Task: estimate the r2SCAN result for NbW in Pmm2, no. 25.
Answer: density 13.38 g/cm³, mean distance to the nearest neighbour 2.629 Å, lattice constant a 5.140 Å, lattice constant b 5.187 Å, lattice constant c 5.152 Å and mean distance from the Nb site to its first shell of neighbours 2.976 Å

Q: What does HISS give for Li6YLuBi4 in C2/m, no. 12 (remark: doubtful)?
A: The mean electron effective mass is 0.35 m_e.